Simulation summary

At the r²SCAN level, a substitutional aluminum impurity at the tellurium site (site 1 of 5) in rhombohedral Ga7Te10 (R32) (1-in-20 replacement) (remark: doubtful: it includes the strain energy of another functional's geometry) shows a substitution energy E_sub of 2.63 eV. According to PET-OMat-S (machine-learned potential), a substitutional silicon impurity at the gallium site (3-fold site) in hexagonal Ga5InSrBa4 (P-6m2) (1-in-20 replacement) has a substitution energy E_sub of 0.25 eV. According to GGA-PBEsol, a substitutional manganese impurity at the vanadium site (site 1 of 3) in monoclinic V3BaO8 (P2_1/m) (1-in-12 replacement) has a substitution energy E_sub of 3.73 eV. At the r²SCAN level, Pt substituting for Cu in Ag3Cu (P-6m2) (1 in 9) (remark: doubtful) shows a substitution energy E_sub of -0.78 eV. At the r2SCAN+D3(BJ)-ATM level, B substituting for N in Sr4In2N (I41/amd) (1 in 4) (remark: doubtful: it includes the strain energy of another functional's geometry) shows a substitution energy E_sub of 4.93 eV. According to LDA, Cu substituting for Ni in YNiSi (I41md) (1 in 10) (remark: doubtful: it includes the strain energy of another functional's geometry) has a substitution energy E_sub of 0.36 eV. At the mBEEF level, a substitutional aluminum impurity at the silicon site in hexagonal V3C2Si (P6_3/mmc) (1-in-8 replacement) (remark: doubtful: it includes the strain energy of another functional's geometry) shows a substitution energy E_sub of -0.28 eV. According to PET-OMat-S (machine-learned potential), S substituting for P in BaAs2P (C2/m) (1 in 8) has a substitution energy E_sub of 0.65 eV. According to SCAN+rVV10, a substitutional indium impurity at the aluminum site (site 3 of 4) in triclinic Al4Ga3As2Sb5 (P1) (1-in-8 replacement) (remark: doubtful: it includes the strain energy of another functional's geometry) has a substitution energy E_sub of 0.30 eV. According to HSE06, a substitutional silicon impurity at the germanium site in tetragonal Y4Ge2N (I4/mmm) (1-in-10 replacement) (remark: doubtful: it includes the strain energy of another functional's geometry) has a substitution energy E_sub of 0.36 eV. At the BEEF-vdW level, a substitutional niobium impurity at the scandium site in tetragonal Mn2Sc2CSi2 (I4/mmm) (1-in-10 replacement) (remark: doubtful: it includes the strain energy of another functional's geometry) shows a substitution energy E_sub of 0.50 eV. According to r2SCAN+D3(BJ), a substitutional silver impurity at the silicon site in 1T-silicon ditelluride (1-in-9 replacement) has a substitution energy E_sub of 0.17 eV. According to OFR2, Ni substituting for Cu in theta-CuGa2 (P4/mmm) (1 in 8) (remark: doubtful: it includes the strain energy of another functional's geometry) has a substitution energy E_sub of -0.75 eV. At the WC level, a substitutional selenium impurity at the germanium site in zincblende SiGe (F-43m) (1-in-27 replacement) (remark: doubtful: it includes the strain energy of another functional's geometry) shows a substitution energy E_sub of 1.06 eV. At the r2SCAN+D3(BJ)-ATM+SOC level, a substitutional zinc impurity at the aluminum site (site 2 of 4) in tetragonal Al7P2As5 (I-4m2) (1-in-14 replacement) (remark: doubtful: it includes the strain energy of another functional's geometry) shows a substitution energy E_sub of 1.55 eV. At the HSE06 level, As substituting for N in AlN (Fm-3m) (1 in 27) (remark: doubtful: it includes the strain energy of another functional's geometry) shows a substitution energy E_sub of 8.75 eV. According to BEEF-vdW, a substitutional germanium impurity at the arsenic site in tetragonal ScAsTe (P4/nmm) (1-in-8 replacement) (remark: doubtful: it includes the strain energy of another functional's geometry) has a substitution energy E_sub of 0.37 eV. According to GGA-PBEsol, a substitutional thallium impurity at the tin site in rocksalt tin(II) selenide (1-in-16 replacement) (remark: doubtful) has a substitution energy E_sub of 0.14 eV. At the r²SCAN level, a substitutional magnesium impurity at the indium site in tetragonal MnInCu2Se4 (I-42m) (1-in-4 replacement) shows a substitution energy E_sub of -0.67 eV. According to r²SCAN, a substitutional vanadium impurity at the gallium site in SC16 gallium(III) arsenide (1-in-16 replacement) has a substitution energy E_sub of 0.52 eV. At the HSE06 level, a substitutional mercury impurity at the indium site (site 2 of 3) in monoclinic Al5In3P6As2 (Pm) (1-in-6 replacement) (remark: doubtful: it includes the strain energy of another functional's geometry) shows a substitution energy E_sub of 1.94 eV. According to r2SCAN+D3(BJ), a substitutional arsenic impurity at the tellurium site (site 1 of 2) in trigonal Pt4SSe5Te2 (P3m1) (1-in-6 replacement) has a substitution energy E_sub of 0.00 eV. At the HSE06 level, a substitutional cobalt impurity at the rhodium site in rhombohedral RhAcH6 (R-3m) (1-in-4 replacement) shows a substitution energy E_sub of 0.98 eV. According to rVV10, Se substituting for Te (site 3 of 3) in SnPt3S5Te3 (P1) (1 in 6) has a substitution energy E_sub of -0.13 eV. At the mBEEF level, a substitutional phosphorus impurity at the nitrogen site in rhombohedral Ga7N3As4 (R3) (1-in-6 replacement) (remark: doubtful: it includes the strain energy of another functional's geometry) shows a substitution energy E_sub of -0.41 eV. According to HSE06, a substitutional sulfur impurity at the nitrogen site (next to 6 Al) in trigonal Al3Sc2YN6 (P-3m1) (1-in-24 replacement) (remark: doubtful: it includes the strain energy of another functional's geometry) has a substitution energy E_sub of 1.22 eV. According to PET-OMat-S (machine-learned potential), a substitutional tantalum impurity at the titanium site in A15 IrTi3 (1-in-24 replacement) has a substitution energy E_sub of 0.12 eV. At the r²SCAN level, a substitutional cadmium impurity at the tin site in tetragonal SnAlSc6 (P4/mmm) (1-in-4 replacement) shows a substitution energy E_sub of 1.11 eV. According to r2SCAN+rVV10, a substitutional gallium impurity at the aluminum site in cubic AlF3 (aluminum trifluoride) (Pm-3m) (1-in-16 replacement) has a substitution energy E_sub of 4.09 eV. According to r²SCAN, a substitutional cobalt impurity at the iridium site in rhombohedral CuNiIrBa (R3m) (1-in-8 replacement) has a substitution energy E_sub of 0.78 eV. According to MACE-MPA-0 (machine-learned potential), Lu substituting for Sc in Sc2HfIn (P4/mmm) (1 in 16) has a substitution energy E_sub of 0.10 eV. According to r2SCAN+SOC, a substitutional zinc impurity at the gallium site in tetragonal Al3GaAs2Sb2 (P-4m2) (1-in-4 replacement) has a substitution energy E_sub of 0.51 eV.